Computed values

With AM05, we obtain for the (11-20) surface of Sc2AuGa3 [P3m1] (8.6 Å slab) a N(E) within ~0.2 eV of EF of 0.668 states/eV per atom.
With rev-vdW-DF2, we obtain for the (100) surface of Ag8Ga [I4/mmm] (8.5 Å slab) a N(E) within ~0.2 eV of EF of 0.346 states/eV per atom.
Calculations on the (010) surface of Rh3Zn2Al [Cmmm] (12.6 Å slab) with EV93 yield a N(E) within ~0.2 eV of EF of 0.445 states/eV per atom.
Calculations on the (10-10) surface of LuCuIn [P-62m] (12.6 Å slab) with HSE06 (remark: doubtful) yield a N(E) within ~0.2 eV of EF of 0.462 states/eV per atom.
Calculations on La3SnSb2 [Immm] with r2SCAN+SOC yield a N(E) within ~0.2 eV of EF of 0.546 states/eV per atom.
Calculations on Co2PdNi [P-6m2] with r²SCAN yield a N(E) within ~0.2 eV of EF of 0.957 states/eV per atom, a mean Fermi velocity ⟨vF⟩ of 3.431 10⁵ m/s, a spin polarization ratio near the Fermi energy of -71.46 %, an arithmetic mean of the Voigt and Reuss shear moduli of 72.49 GPa, a Young's modulus (Voigt–Reuss–Hill average) of 195.1 GPa and a C11 of 332.8 GPa.
Calculations on Y2SiSe [I4_1/amd] with MS0 yield a N(E) within ~0.2 eV of EF of 0.124 states/eV per atom.
Calculations on the (101) surface of CoNi5 [P4/mmm] (7.1 Å slab) with r²SCAN yield a N(E) within ~0.2 eV of EF of 0.967 states/eV per atom, a spin polarization ratio near the Fermi energy of -69.54 % and a maximum local spin moment of 2.071 μB.
With LDA, we obtain for Lu2CAt2 [P-3m1] a N(E) within ~0.2 eV of EF of 0.116 states/eV per atom.
Calculations on the (100) surface of InCu3Au4Sn4 [C2/m] (19.9 Å slab) with GAM yield a N(E) within ~0.2 eV of EF of 0.338 states/eV per atom.
With PBEsol, we obtain for the (11-20) surface of VWTaC3 [P3m1] (4.6 Å film) a N(E) within ~0.2 eV of EF of 0.617 states/eV per atom.
Calculations on a (101) film of Nb5Ga3 (about 11 Å thick, with Hf for the outermost Nb) with HSE06 yield a N(E) within ~0.2 eV of EF of 0.594 states/eV per atom.
With r2SCAN-L, we obtain for a nanosheet of W2SeTe3 [Pm] (layer count 1) a N(E) within ~0.2 eV of EF of 0.170 states/eV per atom.
Calculations on the (10-10) surface of CuPd6AuSn4 [P-3m1] (3.9 Å film) with rev-vdW-DF2 yield a N(E) within ~0.2 eV of EF of 0.474 states/eV per atom.
With HSE06, we obtain for the (11-20) surface of IrCo3Ni2 [P3m1] (3.8 Å slab) a N(E) within ~0.2 eV of EF of 0.222 states/eV per atom and a spin polarization ratio near the Fermi energy of 23.69 %.
With PBEsol, we obtain for the (101) surface of Sc5Zn4Al [P4/mmm] (6.5 Å slab) a N(E) within ~0.2 eV of EF of 1.086 states/eV per atom.